DFT results

| Crystal | Symmetry | Case | Functional | Remark | Result |
|---|---|---|---|---|---|
| Ru3CoNiAl5 | P4mm | - | r²SCAN | - | density of states N(E) averaged over approximately EF ± 0.4 eV 0.531 states/eV per atom |
| BaCo2F6 | P-31m | (11-20) surface, 10.6 Å film | HISS | - | computed band-gap energy 6.23 eV |
| (11-20) LiRuO3 surface | R-3c | film 10.1 angstroms in thickness | GGA-PBEsol | - | computed band-gap energy 0.00 eV |
| (100) TiNiSi2 surface | P4/nmm | film 10.7 angstroms in thickness | GGA-PBEsol | - | surface energy γ 2.31 J/m2 |
| Sr4Mg3Zn2 | - | (110)-cut slab, thickness: approx. 8 Å, indexing: ordered cell | HSE | - | computed band-gap energy 0.00 eV |
| PbTe3 | P4/nmm | (100) surface, 6.7 Å film | r2SCAN+rVV10 | doubtful | density of states N(E) averaged over approximately EF ± 0.2 eV 0.308 states/eV per atom |
| (001) PtPd8Sn2 surface | Immm | film 5.9 angstroms in thickness | HISS | doubtful | density of states N(E) averaged over approximately EF ± 0.2 eV 0.416 states/eV per atom |
| Pd3Bi3Sb | R-3 | Au substituting for Bi, 1 in 12 | GGA-PBEsol | - | substitution energy E_sub 0.42 eV |
| Ti3Se2 | I4/mmm | P dopant on a Se site (P_Se), 1 of 10 replaced | PET-OMat-S (machine-learned potential) | doubtful: it includes the strain energy of another functional's geometry | substitution energy E_sub 0.58 eV |
| KVS2O8 | C2/m | neutral Cu interstitial, 36-atom cell | HSE03 | - | computed largest Eg near the Fermi energy 1.475 eV; computed E_LUMO − E_HOMO 0.098 eV; total magnetic moment per cell 7 μB; maximum local spin moment 2.173 μB |
| ordered AlP0.25As0.75 | Pmn2_1 | Zn dopant on an Al site (Zn_Al) (site 3 of 4), 1 of 16 replaced | HSE | doubtful: it includes the strain energy of another functional's geometry | substitution energy E_sub 1.81 eV |
| Ta3W5 | R32 | - | WC | doubtful: it includes the strain energy of another functional's geometry | enthalpy of mixing ΔH_mix with respect to pure Pm-3n tungsten and Pm-3n tantalum -39.67 meV/atom |